{"formula": "monolayer WSi2N4 on Nb(110)", "xc": "r²SCAN+rVV10", "work function Φ of the contact [eV]": 4.65}